DFT results

The (100) face of BaAg3Al5 in Cmcm was studied in GGA-PBEsol, where its workfunction equals 3.99 eV.

Within r²SCAN, the (10-11) face of hexagonal zirconium monoxide is found to have a workfunction of 3.14 eV.

Within r²SCAN, the (105) surface of Li2Cu3 in I4/mmm is found to have a workfunction of 3.94 eV.

Measurements on Sr (fcc, Fm-3m) find a work function of 2.74 eV (photoelectric). Within r²SCAN, the (110) surface of Sr in Fm-3m is found to have a workfunction of 2.63 eV.

Within r²SCAN, the (301) face of Fe8Ga in I4/mmm is found to have a workfunction of 4.78 eV.

The (21-31) surface of ZrTi2 in P6/mmm was studied in r²SCAN, where its workfunction equals 3.40 eV.

The (20-25) face of Hf3O in R-3c was studied in GGA-PBEsol, where its workfunction equals 3.44 eV.

Within r²SCAN, the (102) surface of SrMg4Pd in Pmma is found to have a workfunction of 3.09 eV.

Within r²SCAN, the (11-2) face of Pd4AuB in C2/m is found to have a workfunction of 4.76 eV.

The (21-1) face of Ti5N2 in C2/c was studied in r²SCAN, where its workfunction equals 3.22 eV.

The (001) face of Sc3CoSi2 in Pnma was studied in r²SCAN, where its workfunction equals 3.35 eV.

Within r²SCAN, the (001) face of Nd5GeSe4 in I4/m is found to have a workfunction of 2.67 eV.

Within r2SCAN+rVV10, the (111) face of MnFeGa2 in I4/mmm is found to have a workfunction of 4.37 eV.

The (112) face of BaZn2Ge2 in I4/mmm was studied in r²SCAN, where its workfunction equals 3.67 eV.

Within r²SCAN, the (331) face of MgAg2In in Fm-3m is found to have a workfunction of 3.98 eV.

Within r²SCAN, the (110) face of HfNb2Mo in Fm-3m is found to have a workfunction of 4.36 eV.